formula, symmetry, system, functional, remark, result
corundum (Al₂O₃), -, "zinc–zinc defect pair (Zn_Al–Zn_Al), charge 0, spin 1, about Ci symmetry, nucleus: O with 3 Al at 1.83 to 1.94 Å and 1 Zn at 1.93 Å, 2.82 Å from the atom with the most spin, mean of 2 alike", PBEsol on HSE06 geometries, "HSE06, which gave the structure, may spread the hole too far", Fermi contact hyperfine coupling a_iso of ¹⁷O -4.93 MHz; ¹⁷O dipolar hyperfine coupling T (A∥ = a_iso + 2T) -7.60 MHz; ¹⁷O quadrupolar coupling constant CQ 2.94 MHz; local spin population from Voronoi analysis 0.091 electrons
rutile GeO₂, -, "substitutional iron impurity at the germanium site (Fe_Ge), charge 0, spin 1, about D2h symmetry, nucleus: O with 3 Ge at 1.87 to 1.91 Å, 3.35 Å from the atom with the most spin, mean of 4 alike", hybrid DFT (HSE06), -, Fermi contact hyperfine coupling a_iso of ¹⁷O 0.02 MHz; ¹⁷O dipolar hyperfine coupling T (A∥ = a_iso + 2T) -0.27 MHz; ¹⁷O quadrupolar coupling constant CQ 8.07 MHz; η 0.08; local spin population from Voronoi analysis 0.000 electrons
amorphous Ga-Zn oxide (Ga:Zn = 5:1), -, "Ga atom (with a share of the trapped electrons; neighbours O at 1.86 and 1.98 Å; H at 1.63 Å; nearest metal Ga at 2.56 Å; 1.62 Å from the defect) at an O vacancy with one H 2.9 Å away (charge -1; as H on metal; the missing O was bonded to 3 Ga; the metals nearest to the vacant site are Ga at 1.5 Å, Ga at 1.6 Å, Ga at 2.1 Å, Ga at 3.1 Å and Ga at 3.5 Å)", DFT (r2SCAN), such values missed their lab check; a learned potential made the glass; metals trap two of the electrons, NQCC C_Q for Ga-71 21.3 MHz; quadrupole asymmetry parameter η 0.41
V_O + 2H defect close to the Al₂O₃/Al₀.₂₅Ga₀.₇₅N(0001) interface, -, "a-Al₂O₃/Al₀.₂₅Ga₀.₇₅N(0001) Ga-face, interface 1, 0.8 Å into the a-Al₂O₃", hybrid DFT (HSE06), one site in one model; a nearby site is lower; a lower state of another sort isn't counted; a lower structure may be missing; not checked against measurements, "E_pass (vs. H₂ molecules, EF at Al₀.₂₅Ga₀.₇₅N midgap, exothermic if negative) -0.21 eV"
NbAl3, I4/mmm, "N trapped at a vacancy of Al, the lowest of the inequivalent Al sites, N next to 3 Al and 2 Nb", DFT (r2SCAN), "rough, from a coarse k-mesh", V_rel 2.4 Å³
monoclinic ZrO2, P21/c, "Ti on Zr's site next to a vacancy of O, charge -1, spin 1/2, on the O site with 3 Zr at a mean 2.09 Å, about C1 symmetry, nucleus: Zr with 6 O at 2.04 to 2.29 Å, 3.85 Å from the atom with the most spin", hybrid DFT (HSE06), hardly checked against measurements for such a metal; the isotropic part is numerically unsure by about 3 MHz; the isotropic part lacks core polarization, A(⁹¹Zr) principal value (smallest in magnitude) 25.2 MHz; zirconium-91 principal hyperfine coupling (intermediate in magnitude) 31.4 MHz; ⁹¹Zr principal hyperfine coupling constant of largest magnitude 40.3 MHz
Ni substituting for Ti at the (131) twin boundary in C54 TiSi2, -, "one solute atom per 0.73 nm², with a the shortest axis and c the longest", RPBE, not checked against measurements, "Rice-Wang embrittlement energy per solute atom, signed negative for embrittlers and positive for cohesion enhancers, solute at its lowest-energy site on either fracture surface -1.22 eV"
(100)-oriented HfF₄ surface, -, "ligand transfer F* + SiCl4 → Cl* + SiFCl3, which hands Cl to a top Hf atom (originally bonded to 6 F; already with 2 Cl in place of as many F), 1.52 nm² supercell", RPBE//r2SCAN+rVV10, not checked against measurements; other bonds change too, "energy change of reaction, separated reactants to products after desorption 0.81 eV; reaction energy from the separated reactants to the adsorbed products, before desorption 1.06 eV; energy to desorb the gaseous product -0.25 eV"
amorphous InGaZnO₄ surface carrying 6.9 × 10¹⁴ OH/cm², -, "band of the In-O stretch of OH bonded to Al and In (mixed with the skeletal bend at Al bonded to two C and two O; one mode per cell) at the reacting site after the step O-H* + AlMe3 → O-AlMe2* + CH4, 1.2 nm² surface cell", rev-vdW-DF2, "one small patch, and a learned potential made the glass; the product may have lower forms", mean internuclear distance r of the bonds taking part in the stretch 2.200 Å
H₃O⁺-assisted cleavage of the Si-H bond of Si(OH)₃-H by HF in aqueous solution, -, "reactants plus 3 explicit H2O, preformed etchant complex conc. 1 M, associative mechanism", ωB97M-V/SMD//B3LYP-D4, this method missed its lab check, gas-phase electronic contribution to ΔG‡ at 25 °C -27.8 kJ/mol; continuum solvation correction ΔΔG_solv to the free-energy barrier at 25 °C 33.2 kJ/mol; ΔZPE term of the free-energy barrier ΔG‡ at 25 °C 13.8 kJ/mol; thermal enthalpy contribution to the Gibbs free energy of activation at 25 °C -2.1 kJ/mol; activation entropy term −TΔS‡ at 25 °C 55.7 kJ/mol
Ir(111) + 7.9 O/nm² (adsorbed on the bare surface), -, 0.76 nm² supercell, r2SCAN+rVV10, this method missed its lab check on level shifts, work function 6.12 eV; ΔΦ relative to the unmodified surface 0.47 eV
adsorbate-free InP(110), -, "reaction NH3 → NH2* + H* (dissociative adsorption), 1.47 nm² supercell", r2SCAN+rVV10, not checked against measurements, "E_ads of the unreacted molecule (negative = bound) -1.27 eV; reaction energy ΔE, separated reactants → product 0.50 eV; product energy referenced to the separated reactants, at the energetically preferred site found -0.17 eV"